First-principles data

According to ωB97X-D3(BJ), the gas-phase protolysis YCp3 + CH3OH → Y(CH3O)Cp2 + CpH has an Y–C bond distance (reacting bond, first reactant) of 2.64 Å, a MBO of the reacting Y–C bond in reactant 1 of 1.49, a Hirshfeld charge of Y in the first reactant of 0.56 e, a d(H–O) of the reacting bond in the second reactant of 0.96 Å and a Mayer bond order of the reacting H-O bond in the second reactant of 0.98.